{"compound": "KTeO2F", "space_group": "#8", "method": "r²SCAN", "V/N [Å³/atom]": 19}